{"formula": "HfNi4Al3", "sg": "P4/mmm, No. 123", "xc": "DFT-PBEsol", "density [g/cm³]": 8.023, "mean distance to the nearest neighbour [Å]": 2.529, "lattice constant a [Å]": 4.161, "lattice constant c [Å]": 5.907, "mean distance from the Ni site to its 13 nearest neighbours [Å]": 2.691}
{"formula": "K2Al2SeS3", "sg": "P1, No. 1", "xc": "DFT-r2SCAN", "density [g/cm³]": 2.038, "mean distance to the nearest neighbour [Å]": 2.490, "lattice constant a [Å]": 5.904, "lattice constant b [Å]": 7.081, "lattice constant c [Å]": 7.087, "mean distance from S to its 2 nearest neighbours [Å]": 2.250}
{"formula": "Pt4SO3", "sg": "I-42m, No. 121", "xc": "DFT-r2SCAN", "density [g/cm³]": 12.55, "mean distance to the nearest neighbour [Å]": 2.109, "lattice constant a [Å]": 4.521, "lattice constant c [Å]": 11.14, "mean distance from S to its 4 nearest neighbours [Å]": 2.166, "mean distance from O to its 4 nearest neighbours [Å]": 2.105}
{"formula": "ScPt2Cu", "sg": "I4/mmm, No. 139", "xc": "DFT-r2SCAN", "density [g/cm³]": 13.59, "mean distance to the nearest neighbour [Å]": 2.754, "lattice constant a [Å]": 4.027, "lattice constant c [Å]": 7.517, "mean distance from the Cu site to its 12 nearest neighbours [Å]": 2.785}